{"formula": "monoclinic HfO2", "sg": "P21/c", "case": "S on O's site next to Si on Hf's site, charge 0, at a 4-fold site of O, C1 symmetry", "xc": "HSE06 at r²SCAN's lattice", "mean distance from Si to 2 O neighbours (for the defect's Si) [Å]": 1.679}